Calculated properties

DFT-LDA predicts that tetragonal NbHfC<sub>2</sub> (110) (P4/mmm, #123) (4.5 Å film) has a density of electronic states g(E) within roughly 0.2 eV on either side of the Fermi level of 0.333 states/eV per atom.